We ran DFT-r2SCAN on LiPdIrF6 (space group P-31c) and found that its magnetic moment is 0.00 μB/atom. When ZrFeAl (space group Amm2, orthorhombic) is calculated with DFT-r2SCAN, the magnetic moment is 0.16 μB/atom. When Co₃Cr₄(PO₄)₆ (space group P1̄, triclinic) is calculated with r2SCAN+U, the magnetic moment is 0.00 μB/atom. When Sc₅As₂ (space group C2/c, monoclinic) is calculated with DFT-r2SCAN, the magnetic moment is 0.21 μB/atom. We ran r2SCAN+U on Mg₃FeSi₂O₈ (space group Pmc2₁, orthorhombic) and found that its magnetic moment is 0.00 μB/atom. We ran DFT-r2SCAN on Sc₃MgZn₂ (space group P4/mmm, tetragonal) and found that its magnetic moment is 0.00 μB/atom. We ran r2SCAN+U+rVV10 on K₂MnI₂Cl₂ (space group C2/m, monoclinic) and found that its magnetic moment is 0.00 μB/atom. We ran r2SCAN+rVV10 on Tl₅Rh₂Cl₁₂ (space group C2/m, monoclinic) and found that its magnetic moment is 0.00 μB/atom. When ScMgTi₂N (space group P4/mmm, tetragonal) is calculated with DFT-r2SCAN, the magnetic moment is 0.00 μB/atom. We ran DFT-r2SCAN on Sr₂MnCu₃As₄ (space group P4̄m2, tetragonal) and found that its magnetic moment is 0.00 μB/atom. When BiCrO3 (space group R-3c) is calculated with r2SCAN+U, the magnetic moment is 0.00 μB/atom. In the lab, BiCrO3 (C2/c) shows a saturation moment per atom of 0.01 μB (in a saturating field, approximate weak net moment of antiferromagnet, below 120 K). We ran DFT-r2SCAN on CrPd6Au3 (space group P21/m) and found that its magnetic moment is 0.00 μB/atom. We ran DFT-r2SCAN on Fe₄NiRh₅ (space group P4/mmm, tetragonal) and found that its magnetic moment is 1.95 μB/atom. When CsBePuSe₃ (space group P2₁/m, monoclinic) is calculated with r2SCAN+rVV10, the magnetic moment is 0.83 μB/atom. When Ruddlesden-Popper Sr₂FeO₄ is calculated with r2SCAN+U, the magnetic moment is 0.57 μB/atom. When Sr₃TiRuO₇ (space group I4mm, tetragonal) is calculated with DFT-r2SCAN, the magnetic moment is 0.17 μB/atom.